With rev-vdW-DF2//r2SCAN+rVV10, we obtain for atomic F adsorbed on fluorinated wurtzite ZnO(0001), with 5.6 bridging F per nm² (coverage 0.92 per nm²) (remark: not checked against measurements; a self-trapped state could be lower; the gap nearly closes, so it's sensitive to the cell and method; the slab has an unscreened polarization field) an adsorption energy (negative if bound) of -2.98 eV and an E_ads (vs. ½ F2) of -1.80 eV. With r2SCAN+rVV10, we obtain for a C atom (bonded to 2 O and C) of intact adsorbed tBuCOOH on Mo(110) slab with a p(2×1) array of O adatoms in threefold-coordinated hollows (½ monolayer) (coverage 0.89 per nm²) a smallest bonded C–O distance of 1.27 angstrom, a longest C–O bond of 1.29 angstrom, a d_C-C of 1.51 angstrom and a perpendicular height above the outermost heavy atom of the adsorbate-free substrate of 2.0 angstrom. Calculations on C migration by the interstitial mechanism in MgO (space group Fm-3m) (path: the lowest for long-range travel, charge 0) with DFT (PBEsol) (remark: the supercell may bias an open shell's anisotropy; not checked against measurements) yield a minimum eigenvalue of ΔPij = Pij(saddle) − ⟨Pij(ground state)⟩, averaged over orientations, P being the elastic dipole tensor (positive for expansion) of -9.2 eV, a ΔP2 (ΔP1 ≤ ΔP2 ≤ ΔP3), principal values of the saddle-point elastic dipole minus the orientation-averaged ground-state dipole, positive = expansive of 1.9 eV and a maximum eigenvalue of the elastic dipole difference P_saddle − ⟨Pgs⟩, with ⟨ ⟩ the average over orientations (positive = expansive) of 9.9 eV. Calculations on a free-standing α-Al2O3(01-12) slab (corundum, R-3c) with 8 cation layers (indexed on a 4.8 × 4.8 × 13.0 Å cell, at +2% biaxial strain, bare) with r2SCAN+rVV10 (remark: not checked against measurements) yield an average cation Bader charge in cation layer 1 from the surface (averaged over both surfaces) of 2.50 e, an average cation Bader charge in cation layer 2 from the surface (averaged over both surfaces) of 2.51 e, an average cation Bader charge in cation layer 3 from the surface (averaged over both surfaces) of 2.52 e and an average cation Bader charge in cation layer 4 from the surface (averaged over both surfaces) of 2.52 e. With r2SCAN + T-matrix and Boltzmann transport, we obtain for Ga on Si's site in 3C-SiC (space group F-43m) (charge -1, no free-carrier scattering, 1e20 defects/cm³) (remark: this method missed its lab check on dopants that give free carriers; the defect's scattering is probably a little low; may not be converged in the phonon mesh) a κ_lat(200 K) of 381 W/m·K, a κ_lat(400 K) of 196 W/m·K and a κ_lat(600 K) of 136 W/m·K. Calculations on the dissociation of [La(OH)2(H2O)5]⁺ into [La(OH)3(H2O)4] and H⁺ in aqueous solution with r2SCAN-D4/SMD//B3LYP-D4 with no outer waters and a literature proton hydration energy (remark: the same calculation in ωB97M-V/SMD missed its lab check; the method's mean absolute error on like measurements is 4.0 log units) yield a negative base-10 logarithm of the acid dissociation constant at 25 °C of 14.4. Calculations on Co/Si-terminated CoSi(100) with one Co atom 3.0 Å below the surface replaced by N (N relaxes off the site) with rev-vdW-DF2 yield a vertical position of N above the clean surface's outermost atoms of -1.99 angstrom, an off-site displacement of N of 1.23 angstrom, a r(N–nearest Si) of 1.84 angstrom, a r(N–nearest Co) of 2.16 angstrom, a q_Bader(N) of -1.90 e and a greatest distance moved by a host atom of 0.48 angstrom. Calculations on N on S's site beside N on S's site in the same plane in free-standing monolayer 2H-MoS2 with r2SCAN+rVV10 + spin-orbit coupling (remark: such values missed their lab check) yield a (1+/0) thermodynamic transition level above the valence band edge of -0.24 eV, a (1+/0) thermodynamic transition level below the conduction band edge of 1.97 eV, an ε(+1/0) − E_vac of -6.37 eV, a (0/1−) thermodynamic transition level above the valence band edge of 0.99 eV, a (0/1−) thermodynamic transition level below the conduction band edge of 0.74 eV and an ε(0/-1) − E_vac of -5.13 eV. Calculations on HfAl (space group Cmcm) (0.2 at.% excess Hf) with r2SCAN + transition-state theory with r2SCAN vibrations (remark: this method missed its lab check on diffusion in compounds; a lower path may exist) yield a local Arrhenius slope −kB ∂ln D/∂(1/T) at 300 °C for net-transport, non-tracer D of whole formula units along c of 2.60 eV, a log10[Df.u. (cm² s⁻¹)] for net mass transport, not tracer diffusion, at 100 °C, ∥ c of -39.1, a log10[Df.u. (cm² s⁻¹)] for net mass transport, not tracer diffusion, at 300 °C, ∥ c of -26.6, a log10[Df.u. (cm² s⁻¹)] for net mass transport, not tracer diffusion, at 400 °C, ∥ c of -23.3, a c-axis Arrhenius prefactor of the net-transport diffusivity of formula units, non-tracer of 0.0002 cm²/s and an activation volume of the effective mass-transport diffusion coefficient of complete formula units, non-tracer, ∥ c of 0.63 atomic volumes. With rev-vdW-DF2//r2SCAN+rVV10, we obtain for the reaction N-H* + SiMe3(NMe2) → N-SiMe3* + HNMe2 (first ligand exchange) on GaN (10-10) surface, NH2:Ga = 1:1 and H:N = 1:1 in the top layer, NH2 on Ga and H on N (0.99 nm² cell) (remark: not checked against measurements) an adsorption energy before reaction (negative if bound) of -0.51 eV, a ΔE_rxn from the separated reactants to the separated products of -0.16 eV, a reaction energy excluding product desorption (separated reactants to adsorbed products) of -0.53 eV and an energy needed to release the adsorbed product into the gas phase of 0.37 eV. With HSE06 ΔSCF on r2SCAN+rVV10 geometries, we obtain for a Cl atom (bonded to Zr; one of 4 alike) of intact adsorbed ZrCl4 on amorphous SiO2 with 4.1 OH per nm² (coverage 0.69 per nm²) (remark: not checked against measurements; one small patch, and a learned potential made the glass; the surface is metastable, as it has a lower form) a Cl 2p3/2 binding energy shift relative to Cl bonded to Zr in gas-phase ZrCl4 of -1.93 eV. With DD-r2SCAN, we obtain for In-site As in zinc blende indium phosphide (in its lowest form at each charge) a relaxation volume in charge state +1 with the Fermi level at the valence band maximum of -2.8 Å^3, a ΔV_rel (q = +1, EF = EC) of 11.3 Å^3, a dE_f/dε_∥ ((001) biaxial strain, tension positive, charge state +1, EF = E_VBM) of 11 meV/% and a linear coefficient of E_f(ε) for uniaxial stress in the [110] direction, ε > 0 in tension, charge state +1, εF at the VBM of 6 meV/%. With RPBE, we obtain for Cu substituting for Al at the Σ5 (310)[001] symmetric tilt grain boundary in CsCl-type RuAl (one solute atom per 0.84 nm²) (remark: not checked against measurements) a Δ(2γ_int) per solute atom in the Rice-Wang model, solute at its most stable site on either fracture surface (negative = embrittling) of 0.13 eV. Calculations on Zn4La (space group Cmcm) (r2SCAN structure, axes c < a < b) with PBEsol + Boltzmann transport with a constant mean free path (remark: the same calculation in r2SCAN missed its lab check) yield an ordinary Hall effect (OHE) coefficient in a weak a-axis magnetic field at 295 K (negative for electrons) of 1.61 ×10⁻¹⁰ m³/C, an ordinary low-field Hall coefficient RH for B ∥ b at 295 K (negative for electrons) of -1.08 ×10⁻¹⁰ m³/C, a low-field ordinary Hall coeff. (295 K, B ∥ c, n-type negative) of -3.83 ×10⁻¹⁰ m³/C and an orientationally averaged weak-field ordinary Hall coefficient at 295 K of -1.10 ×10⁻¹⁰ m³/C. With r2SCAN+rVV10, we obtain for a single N atom on a pristine freestanding 1H-WS2 monolayer (where it lands) (remark: within the noise) a harmonic wavenumber of the guest with the sheet held still (3rd highest mode, negative if imaginary) of -35 cm-1. Calculations on a bilayer of H-MoSTe (Te-Mo-S from the bottom) on WSe2 with its upper layer shifted 5/6 of the cell's long diagonal from AbA AcA stacking (sites lettered from the bottom, anions in capitals, strained to a common lattice, AbA BaB is at 1/3) with r2SCAN+rVV10 (remark: not checked against measurements) yield a ΔE_tot w.r.t. AbA BaB stacking of 54.12 meV per unit cell, a distance from the top atomic plane of the lower layer to the bottom atomic plane of the upper layer of 3.837 angstrom and an electrostatic potential of the top vacuum region relative to the bottom one of -1461.4 mV.